DFT results

## V_O near the SiO2/Al0.25Ga0.75N interface on the polar faces of Al0.25Ga0.75N, 5.6 Å into the amorphous SiO2 from interface 1, the metal face, (0001), of Al0.25Ga0.75N against SiO2, at a site bonded to 2 Si
r²SCAN results
remark: one site in one model; not converged with the cell's size; the same calculation in HSE06 missed its lab check
effective correlation energy U (charge +1): 0.14 eV

## bromine-terminated Si(001)-2×1 surface, neutral Sn atom on Si's site, 2.36 nm² cell
ωB97M-V//r2SCAN+rVV10 results
remark: r2SCAN+rVV10 missed its lab check
segregation energy from the ninth atomic layer to the sixth atomic layer (negative if favourable): -0.01 eV

## cubic indium monophosphide (space group F-43m), Hg_In, in its lowest form at each charge
HSE06 results
change in formation energy at a hydrostatic volume change of -1.5% (charge -1, Fermi level at the valence band top): -6 meV
change in formation energy at a hydrostatic volume change of +1.5% (charge -1, Fermi level at the valence band top): 4 meV
change in formation energy at -2% biaxial strain in the (001) plane (charge -1, Fermi level at the valence band top): -85 meV
change in formation energy at +2% biaxial strain in the (001) plane (charge -1, Fermi level at the valence band top): -125 meV
change in formation energy at -1% strain under uniaxial stress along [110] (charge -1, Fermi level at the valence band top): -53 meV
change in formation energy at +1% strain under uniaxial stress along [110] (charge -1, Fermi level at the valence band top): -31 meV

## EI fragmentation Cr(C2H4)(CO)5 + e⁻ → [C2H4]⁺ + Cr(CO)5 + 2e⁻ (gas phase)
B2GP-PLYP-D3(BJ)//ωB97X-D3(BJ) results
remark: not checked against measurements
thermochemical threshold energy at 0 K: 11.65 eV